Calculated properties

Pt(PF3)2 adsorbed on Si-terminated PtSi(011) (axes b < a < c) precovered with 10.1 Si per nm², 1.58 nm² cell by rev-vdW-DF2 → d_min(Pt–Si), adsorbate Pt to surface Si 2.41 angstrom, r_max(Pt–P), adsorbate-internal bonds 2.27 angstrom, r_max(F–P), adsorbate-internal bonds 1.59 angstrom